{"formula": "AlGa2InSb4", "sg": "No. 82", "xc": "SCAN", "directional harmonic mean hole mass ⟨1/mh*⟩⁻¹ [mₑ]": 0.060}
{"formula": "O6ScSr2Ta", "sg": "No. 123", "case": "+1.5% axial strain in the [001] direction", "xc": "DFT-r2SCAN", "theoretical minimum direct energy gap [eV]": 1.912}